First-principles data

[rSCAN] Li6VBr4Cl4 (space group I4/mmm) (remark: doubtful: it includes the strain energy of another functional's geometry): mixing energy relative to Li6VCl8 and Li6VBr8 in the Fm-3m structure = 11.46 meV per atom